DFT results

ZnSiO3 (Cm, No. 8), -2% axial strain in the [001] direction | DFT-PBEsol | a-axis length: 12.21 Å | cell parameter along the b axis: 2.795 Å | c-axis lattice parameter: 6.072 Å | density ρ: 4.712 g cm⁻³ | ⟨d_NN⟩: 1.739 Å | shortest Si–X distance (X in the first shell): 1.618 Å [experiment: unstrained ZnSiO3 (ilmenite, R-3): density 5.253 g/cm³ (X-ray density, powder X-ray diffraction)]
Ag3In4 intermetallic (I4/mmm, No. 139), -1.5% axial strain in the [001] direction | DFT-r2SCAN | a-axis length: 3.379 Å | c-axis lattice parameter: 26.90 Å | density ρ: 8.466 g cm⁻³ | ⟨d_NN⟩: 3.003 Å | shortest In–X distance (X in the first shell): 2.955 Å | maximum distance from In to its first-shell neighbors: 3.379 Å